orthorhombic Li4Ca3P4 (Immm, #71) by r²SCAN => shear modulus 46 GPa, Young's modulus 107 GPa